First-principles data

Crystal, Symmetry, Case, Theory, Energy relative to the R3m (form 1) phase [meV atom⁻¹]
15R-ZnS, R3m, started as R3m (form 2), PET-OMat-S (machine-learned potential), 0.050